Calculated properties

VP2O7 [No. 2] | r2SCAN+U | computed E_g^dir: 1.11 eV
Ta4Nb5Pd [No. 123] | r2SCAN | DOS at E_F with SOC: 1.09 per eV per atom
Ca2InSn [P21/m] | r2SCAN | computed band gap including spin-orbit coupling: 0.00 eV
BaEu2F8 [No. 12] | r2SCAN | electric field gradient (EFG) V_zz at barium nuclei: 4.63 ×10²¹ V/m² | EFG asymmetry parameter η at the Ba site: 0.05 | absolute value of eQV_zz/h at the barium nucleus: 26.4 MHz | highest Ba NQR frequency: 13.2 MHz
KLi2NpBr6 [No. 146] | r2SCAN+rVV10 | total magnetic moment per atom: 0.40 μB per atom
LaPt5Sb [R-3] | r2SCAN | spectral reflectance R(λ) at 450 nm: 56 % | spectral reflectance R(λ) at 550 nm: 57 % | spectral reflectance R(λ) at 633 nm: 59 % | spectral reflectance R(λ) at 650 nm: 59 %
Ta4MnSi3 [No. 140] | r2SCAN | G: 110 GPa | Young's modulus of elasticity: 280 GPa | Poisson coefficient: 0.27 | ρ: 11.9 g/cm3 | bulk modulus under hydrostatic loading: 203 GPa | A^U: 0.42
La8CoRuPt2 [P2/m] | r2SCAN | 4d orbital population per Ru atom (occupied states): 7.4 | barycentre of the filled part of the Ru 4d band referenced to the Fermi energy: -2.13 eV | 5d orbital population per Pt atom (occupied states): 8.8 | barycentre of the filled part of the Pt 5d band referenced to the Fermi energy: -3.91 eV
Zr2PtSi2 [No. 12] | r2SCAN | C11: 264 GPa | C12: 158 GPa | C13: 131 GPa | C22: 244 GPa | C23: 108 GPa | C33: 244 GPa
C16H16O4S [No. 2] | r2SCAN+rVV10 | computed bandgap energy: 2.27 eV
MnCu3Al4 [No. 123] | r2SCAN | total magnetic moment per atom: 0.00 μB per atom
Rb4KPu3O12 [I4/m] | r2SCAN+U | minimum plutonium–oxygen bond distance d_min: 1.82 angstrom | minimum potassium–oxygen bond distance d_min: 2.53 angstrom | minimum rubidium–oxygen bond distance d_min: 3.08 angstrom